Calculated properties

According to r2SCAN, a neutral Cd-site vacancy in cubic spinel cadmium indate (supercell of 28 atoms) has a total spin magnetic moment of the cell of 2 Bohr magnetons and a largest on-site spin moment of 0.431 Bohr magnetons.